r2SCAN run on regular As-As bond with 2 added F atoms near the Al₂O₃/As-terminated GaAs(001) interface, 1.0 Å into the GaAs from interface 1, the upper As-terminated (001) face of GaAs against Al2O3 (remark: one site in one model; not checked against measurements) finished: energy required to remove 2 F as free atoms, with the charge staying at 0 = 8.97 eV
r2SCAN run on a regular Si-Si bond with added 2 F near the interface of SiO2 on Si0.75Ge0.25(001) strained to Si, 1.6 Å into the Si0.75Ge0.25 from interface 1 (remark: one site in one model; its depth differs with its charge; not checked against measurements) finished: energy required to remove 2 F as free atoms, with the charge staying at 0 = 9.74 eV, E_b relative to 2 isolated F atoms (E_b > 0 if bound), E_F at the valence band maximum of Si₀.₇₅Ge₀.₂₅ = 9.74 eV, binding energy relative to 2 free F atoms (positive if bound), Fermi level at mid-gap of Si₀.₇₅Ge₀.₂₅ = 9.74 eV, binding energy relative to 2 atomic F (positive if bound), E_F = E_VBM + E_g of Si₀.₇₅Ge₀.₂₅ = 9.74 eV